Simulation summary

| Crystal | Symmetry | Functional | DOS at the Fermi level [per eV per atom] |
|---|---|---|---|
| ScRu2Sb | Fm-3m | r2SCAN | 0.041 |